formula & space group & functional & RPBE ΔE$_{ads}$(*H) [eV] & energy of adsorption of OH (GGA-RPBE) [eV] & ΔE_H* − ΔE_OH* from RPBE [eV] \\
\hline
VZrGe(001) slab & I4/mmm & RPBE & -0.42 & -1.503 & 1.09 \\